First-principles data

hexagonal MoWO<sub>4</sub> [P-6m2, no. 187] by PBE+D3(BJ) → C<sub>13</sub> 9.97 GPa, C<sub>33</sub> 58.41 GPa, C<sub>44</sub> 10.82 GPa
La3Pt3Bi4 [I-43d], neutral Pt-on-Bi antisite, 40-atom cell by r²SCAN → density of states within about 0.4 eV of the Fermi energy 0.718 states/eV per atom